Computed values

Calculations on Al-site Mn in rock-salt AlN (1-in-16 replacement) with OFR2 yield a total spin magnetic moment of the cell of 2 μB and a highest spin moment of any atom of 1.840 μB. Calculations on Mg-site W in MgCN2 (R-3m, #166) (1-in-13 replacement) with LDA yield a total spin magnetic moment of the cell of 1.997 μB and a highest spin moment of any atom of 1.411 μB. With PBEsol, we obtain for a neutral Ga-site vacancy (site 2 of 2) in AlGaN2 (P3m1, #156) (32-site supercell) (remark: doubtful: the moment doesn't fit the electron count, so bands are partly filled on this k-mesh) a total spin magnetic moment of the cell of 1.439 μB and a highest spin moment of any atom of 0.346 μB. Calculations on a neutral Al-site vacancy (site 2 of 4) in GaAl7P8 (P-42m, #111) (64-site supercell) with PBEsol+SOC yield a total spin magnetic moment of the cell of 2.996 μB, a highest spin moment of any atom of 0.252 μB and a maximum absolute local orbital moment of 0.001 μB. With r2SCAN, we obtain for Sb substituting for W in WAlO4 (C2/m) (1 in 6) (remark: doubtful) a total spin magnetic moment of the cell of 0.224 μB and a highest spin moment of any atom of 0.212 μB. Calculations on Tl-site Mg in TlSnBr3 (R3c, #161) (1-in-6 replacement) with PBEsol (remark: doubtful) yield a total spin magnetic moment of the cell of 0.333 μB and a highest spin moment of any atom of 0.034 μB. With r2SCAN+D3(BJ), we obtain for a neutral As-site vacancy in HfAsO4F (C2/m, #12) (28-site supercell) a total spin magnetic moment of the cell of 1 μB and a highest spin moment of any atom of 0.824 μB. With HSE06, we obtain for Al-site Co in B2 PdAl (Pm-3m, #221) (1-in-16 replacement) (remark: doubtful) a total spin magnetic moment of the cell of 2.046 μB. Calculations on a neutral Zn interstitial in Cd2Zn4S3Se3 (P3m1) (48-atom cell) with optB88-vdW (remark: doubtful) yield a total spin magnetic moment of the cell of 0.000 μB. Calculations on a neutral H interstitial in BaIrSbO6 (P312, #149) (27-site supercell) with BLYP yield a total spin magnetic moment of the cell of 5 μB and a highest spin moment of any atom of 0.978 μB. With HSE06+D3(BJ), we obtain for a neutral Ga-site vacancy (next to 1 In and 3 Se) in InGaSeTe (R3m, #160) (32-site supercell) (remark: doubtful) a total spin magnetic moment of the cell of 1 μB and a highest spin moment of any atom of 0.088 μB. With r2SCAN-L, we obtain for Cs-site Rb in Cs2NaErF6 (I4/mmm, #139) (1-in-6 replacement) (remark: not the ground state; doubtful: a reported test of magnetic order or of stability may not show what is said of it) a total spin magnetic moment of the cell of 9 μB. With r2SCAN, we obtain for Ge-site Cr in FeGe2 (I4/mcm, #140) (1-in-16 replacement) (remark: doubtful) a total spin magnetic moment of the cell of 16.89 μB. Calculations on Hg substituting for In (site 1 of 2) in RbAcIn2Br6 (R3) (1 in 6) with PBEsol+SOC yield a total spin magnetic moment of the cell of 0.999 μB, a highest spin moment of any atom of 0.329 μB and a maximum absolute local orbital moment of 0.004 μB. Calculations on Re substituting for V in B-V2O5 (C2/c) (1 in 8) with AM05+U yield a total spin magnetic moment of the cell of 2 μB and a highest spin moment of any atom of 0.912 μB. Calculations on As-site Bi in CaMn2As2 (P-3m1, #164) (1-in-12 replacement) with r2SCAN yield a total spin magnetic moment of the cell of 0.002 μB and a highest spin moment of any atom of 4.261 μB. Calculations on Re substituting for Zn in zinc-blende ZnS (F-43m) (1 in 16) with vdW-DF yield a total spin magnetic moment of the cell of 1 μB and a highest spin moment of any atom of 0.629 μB. Calculations on As substituting for P (site 2 of 2) in LiTiP2O7 (P21) (1 in 8) with r2SCAN yield a total spin magnetic moment of the cell of 2 μB and a highest spin moment of any atom of 0.753 μB. Calculations on a neutral native H interstitial in Cs2SiH6 (Fm-3m, #225) (36-site supercell) with vdW-DF yield a total spin magnetic moment of the cell of 1 μB and a highest spin moment of any atom of 0.334 μB. With PBEsol, we obtain for Zn substituting for B in NaBTiO4 (I-4) (1 in 5) a total spin magnetic moment of the cell of 1 μB and a highest spin moment of any atom of 0.050 μB. With r2SCAN, we obtain for Sr-site Re in tetragonal SrMoO4 (1-in-4 replacement) a total spin magnetic moment of the cell of 1 μB and a highest spin moment of any atom of 1.288 μB. With PBEsol+D3, we obtain for O-site N (site 3 of 3) in Ca3ZnO4 (Pmn21, #31) (1-in-16 replacement) a total spin magnetic moment of the cell of 1 μB and a highest spin moment of any atom of 0.793 μB. Calculations on Sn substituting for Ga in CsGaS3 (P21/c) (1 in 8) with r2SCAN yield a total spin magnetic moment of the cell of 1 μB and a highest spin moment of any atom of 0.173 μB. Calculations on Hf-site Bi in t-HfO2 (1-in-16 replacement) with AK13 yield a total spin magnetic moment of the cell of 1 μB and a highest spin moment of any atom of 0.218 μB. Calculations on Br-site S in a sheet of RhBr3 (1-in-24 replacement) with PBEsol yield a total spin magnetic moment of the cell of 1 μB and a highest spin moment of any atom of 0.373 μB. Calculations on Ga-site Cd (site 2 of 3) in In5Ga3Se7S (P1, #1) (1-in-6 replacement) with rVV10 (remark: doubtful: the moment doesn't fit the electron count, so bands are partly filled on this k-mesh) yield a total spin magnetic moment of the cell of 0.504 μB and a highest spin moment of any atom of 0.035 μB. Calculations on a neutral Ga-site vacancy in InGa2Al5N8 (P-4m2, #115) (32-site supercell) with MGGAC yield a total spin magnetic moment of the cell of 2.995 μB and a highest spin moment of any atom of 0.539 μB. Calculations on I-site Te (site 2 of 2) in a sheet of Bi2SSeI2 (1-in-12 replacement) with PBEsol yield a total spin magnetic moment of the cell of 0.996 μB and a highest spin moment of any atom of 0.231 μB. With optB88-vdW, we obtain for Ca substituting for Zr in BaZrO3 (I4/mcm) (1 in 8) (remark: doubtful: the moment doesn't fit the electron count, so bands are partly filled on this k-mesh) a total spin magnetic moment of the cell of 1.533 μB and a highest spin moment of any atom of 0.174 μB. Calculations on S-site As (5-fold site) in Ba2SiO2S2 (P21/m, #11) (1-in-8 replacement) with r2SCAN yield a total spin magnetic moment of the cell of 1 μB and a highest spin moment of any atom of 0.367 μB. With PBEsol, we obtain for Mg-site Ag in MgHgSi2P4 (I-4, #82) (1-in-8 replacement) (remark: doubtful: the moment doesn't fit the electron count, so bands are partly filled on this k-mesh) a total spin magnetic moment of the cell of 0.749 μB and a highest spin moment of any atom of 0.083 μB. With r2SCAN+D3(BJ), we obtain for K-site Sr (next to 3 Bi and 6 K) in RbK2Bi (P-6m2, #187) (1-in-12 replacement) (remark: doubtful: the moment doesn't fit the electron count, so bands are partly filled on this k-mesh) a total spin magnetic moment of the cell of 0.750 μB and a highest spin moment of any atom of 0.098 μB.